Computed values

| compound | space group | case | functional | remark | result |
|---|---|---|---|---|---|
| CaBiS2Br | C2/m | - | r2SCAN-L | doubtful: it includes the strain energy of another functional's geometry | formation energy -1.42 eV per atom |
| AlIn$_{2}$ (001) surface | C2/c | 13.3 Å thick film | r2SCAN+D3(BJ)-ATM+SOC | - | density of states within about 0.2 eV of the Fermi level 0.421 states/eV per atom |
| CuNiPdLa$_{2}$ | P2$_{1}$/m | - | PET-OMat-S (machine-learned potential) | - | lowest optical phonon at the zone centre (negative if imaginary) 40.16 cm⁻¹ |
| PdF$_{4}$ | - | (100)-oriented film, approx. thickness 12 Å, Br instead of the outermost F | PBEsol | - | ionization energy 7.40 eV |